DFT results

compound & symmetry & system & functional & atomic volume [A^3/atom] \\
\hline
Ga$_2$NSb & P3m1, no. 156 & at 15 GPa & PET-OMat-S (machine-learned potential) & 16.2 \\
ZnAu$_2$O$_4$ & Fd-3m, no. 227 & - & DFT-r2SCAN & 12.9 \\
MoW$_4$Nb$_3$ & P4/mmm, no. 123 & - & PET-OMat-S (machine-learned potential) & 16.8 \\
AgBa$_2$SbO$_6$ & I4/m, no. 87 & +2.4% uniaxial strain along [001] & DFT-r2SCAN & 14.8 \\